Simulation summary

With r2SCAN-L, we obtain for the (110) surface of NbNi2Zn3 [P4/mmm] (8.1 Å film) a work function of 4.43 eV.
With DFT-r2SCAN, we obtain for a (10-10) slab of hexagonal In6CuSb2 [No. 189] (13.6 Å thick layer) a work function of 4.12 eV.
With DFT-r2SCAN, we obtain for a (110) slab of tetragonal Zn3Cu2Ni [No. 123] (7.6 Å thick layer) a work function of 4.46 eV.
Calculations on a (10-10) slab of hexagonal Al3PdY3Si2 [No. 189] (5.9 Å thick layer) with HSEsol yield a work function of 3.26 eV.